## tetragonal PSeY2 (I41/amd)
r2SCAN results
reflectance trough wavelength: 640 nm
reflectivity at the dip: 6 %

## monoclinic BiI6Sb (C2)
r²SCAN shifted to the HSE06 gap + SOC results
long-wavelength limit of the optical refractive index n∞: 2.79
optical dielectric constant: 7.79
RI at 589 nm: 3.61
zero-frequency electronic birefringence Δn(0): 0.108
double refraction for 589 nm light: 0.432
optical absorption edge at 1 μm⁻¹ (direct transitions only): 1.84 eV

## tetragonal Ir2NbTi5 (P-4m2)
r2SCAN results
partial DOS of Ti 3d states at EF per eV and Ti atom: 0.96
partial DOS of Nb 4d states at EF per eV and Nb atom: 0.79
partial DOS of Ir 5d states at EF per eV and Ir atom: 0.32

## orthorhombic Pd2SnTi2 (Cmcm)
r2SCAN results
shortest Ti–Pd bond length: 2.70 angstrom
shortest Pd–Sn bond length: 2.83 angstrom